First-principles data

| Compound | Case | Functional | Remark | O 1s XPS binding energy shift (initial-state approximation) referenced to the mean of all O sites in the defect-free film [eV] | Defect-induced initial-state shift in the O 1s binding energy of the same atom [eV] |
|---|---|---|---|---|---|
| low-density a-InGaZnO₄ model with ρ = 5.53 g·cm⁻³ | O atom (of a hydroxyl; neighbours Zn at 2.05 Å (which has 4 O), In at 2.16 Å (6 O), In at 2.57 Å (6 O); H at 0.968 Å; 0.97 Å from the defect) at interstitial H (charge +1; as a hydroxyl; nearest metals Zn at 2.4 Å, In at 2.6 Å, In at 2.7 Å, Ga at 2.9 Å and In at 3.4 Å) | r²SCAN | not checked against measurements; a learned potential made the glass; includes a lasting rearrangement of the glass; without the cell's charged background, about 0.2 eV higher per unit of positive charge; with the core hole its sign may differ | 0.54 | 0.79 |